Calculated properties

When a polar o-phase (Pca21) Hf$_{0.5}$Zr$_{0.5}$O$_2$ (001) film with 6 layers of metal ions and vacuum on both sides (bare slab with optimized in-plane lattice, c as the polar axis, Hf planes alternating with Zr planes, areas and positive/negative faces defined as cut) is calculated with LDA on r2SCAN+rVV10 geometries (remark: not checked against measurements; the film left that phase as it relaxed, and what it became depends on the search), the surface excess energy per unit area relative to the parent crystal, averaged over both sides is 1.218 J/m², the energy difference E − E$_m$ (m: bulk monoclinic P21/c phase) is 378.9 meV per cation and the vacuum level on the side the polarization points toward minus that on the opposite side is 0.01 eV.

When a polar o-phase (Pca21) HfO$_2$ (111) film with 5 layers of metal ions and vacuum on both sides (polar axis ∥ c, double-sided H$_2$O adsorption at 5 per 45 Å² per face) is calculated with one-shot HSE06 on r2SCAN+rVV10 orbitals and geometries (remark: not checked against measurements; includes the effect of the field from its faces' net charge), the surface excess energy per unit area relative to the parent crystal and gaseous H$_2$O at 0 K, averaged over both sides is -0.245 J/m² and the energy measured from the monoclinic (P21/c) bulk and a reservoir of free H$_2$O at 0 K is 3.2 meV per cation.

When a polar o-phase (Pca21) ZrO$_2$ (001) film with 8 layers of metal ions and vacuum on both sides (polar c axis, in-plane lattice parameters relaxed, as-cut surface areas, clean surfaces, faces labeled by the as-cut polarization) is calculated with one-shot HSE06 on r2SCAN+rVV10 orbitals and geometries (remark: not checked against measurements; the film left that phase as it relaxed, and what it became depends on the search), the surface excess energy per unit area relative to the parent crystal, averaged over both sides is 1.019 J/m² and the energy difference E − E$_m$ (m: bulk monoclinic P21/c phase) is 274.6 meV per cation.

When a free-standing (0001) film of 4 cation layers cut from hexagonal (P-3m1) La2O3 (indexed on a 3.9 × 3.9 × 6.1 Å cell, 2×2 cell, with 7 H2O taken up on each face per 53 Å² cell) is calculated with LDA on r2SCAN+rVV10 geometries (remark: not checked against measurements; the film left that phase as it relaxed, and what it became depends on the search; the phase may yet survive in DFT), the surface excess energy per unit area relative to the parent crystal and gaseous H$_2$O at 0 K, averaged over both sides is -2.067 J/m² and the energy relative to the bulk hexagonal (P-3m1) phase and free H2O at 0 K is -861.6 meV per cation.